DFT results

Task: estimate the r²SCAN result for an O atom (bonded to 1 In and 3 Zn; 3.52 Å from the defect) at an O vacancy holding one H (charge -1; as H on metal; the missing O was bonded to 1 In and 3 Zn; nearest metals Zn at 1.5 Å, Zn at 2.0 Å, Zn at 2.1 Å, In at 2.1 Å and In at 3.5 Å) in amorphous InZnO_x (In/Zn = 1/3) (remark: such values missed their lab check; a learned potential made the glass; it may ionize in a larger cell; metals trap two of the electrons, and in HSE06 such forms are almost never as stable as charge +1).
Answer: ¹⁷O quadrupole coupling C_Q (eQV_zz/h) -1.26 MHz and asymmetry parameter η of the electric field gradient tensor 0.13

Task: estimate the harmonic transition-state theory on optB88-vdW//rev-vdW-DF2 result for the reaction SiCl2OH* → SiCl2* + OH* on Si-terminated tetragonal MoSi2(112) (remark: the same calculation in rev-vdW-DF2 missed its lab check on barriers).
Answer: 200 °C forward rate constant, log10(k/s⁻¹) 12.3, 300 °C forward rate constant, log10(k/s⁻¹) 12.4, 400 °C forward rate constant, log10(k/s⁻¹) 12.5 and log10 kb (s⁻¹ per site, unit coverages) at 300 °C 10.3

Task: estimate the r2SCAN+rVV10 result for a c-HfO₂ (110) slab in vacuum (Fm-3m, 7 cation layers) (symmetry-restricted, without adsorbates) (remark: this method missed its lab check; keeps its phase only while its symmetry is held).
Answer: deviation of the cation interplanar spacing d_1,2 from its bulk value (planes indexed from the surface, averaged over the two film surfaces) -21.8 %, deviation of the cation interplanar spacing d_2,3 from its bulk value (planes indexed from the surface, averaged over the two film surfaces) 12.7 % and deviation of the cation interplanar spacing d_3,4 from its bulk value (planes indexed from the surface, averaged over the two film surfaces) -3.0 %

Q: What does scalar-relativistic r2SCAN give for the aluminum–rhenium neutral-atom pair in isolation (lowest state found, referenced to the free atoms) (remark: not checked against measurements)?
A: The interaction energy ΔE_int at 0.25 Å is 9171.2 eV, the interaction energy ΔE_int at 0.3 Å is 5831.1 eV, the interaction energy ΔE_int at 0.35 Å is 3901.9 eV, the interaction energy ΔE_int at 0.4 Å is 2716.6 eV, the interaction energy ΔE_int at 0.45 Å is 1939.4 eV and the interaction energy ΔE_int at 0.5 Å is 1402.6 eV.

Task: estimate the r2SCAN + Boltzmann transport result for alpha-Ti₃SiC₂ (remark: this method missed its lab check).
Answer: electron-phonon resistivity at 295 K along [100] 17.5 μΩ-cm, electrical resistivity due to phonon scattering at 295 K, current along c 23.1 μΩ-cm and direction-averaged phonon-limited resistivity at 295 K 19.0 μΩ-cm

Task: estimate the r2SCAN+rVV10 result for one Bi atom on unsupported monolayer hexagonal BN containing a Stone-Wales defect (adsorbed from below) (remark: this method missed its lab check; the atom heals the defect).
Answer: z (mid-plane of the sheet = 0) -3.52 angstrom

Q: What does r²SCAN give for magnesium oxide (MgO) (space group Fm3̄m, #225) ([110] tensile deformation with full transverse and shear relaxation)?
A: The ρv² of the slowest elastic wave at 15% elongation is 8.8 GPa.

Task: estimate the r2SCAN with HSE06 band edges + a polaron self-interaction correction result for Ag on Sc's site in ScAl7N8 (space group Cm) (an ordered alloy, in the growth that favours it most, with chemical potentials relative to the elements of 0 eV for Ag and -3.33 eV for Sc) (remark: the host itself is unstable; the chemical potentials are unsure; not checked against measurements).
Answer: defect formation energy of the -1 charge state for EF at the valence band edge 6.91 eV and defect formation energy at mid-gap 4.24 eV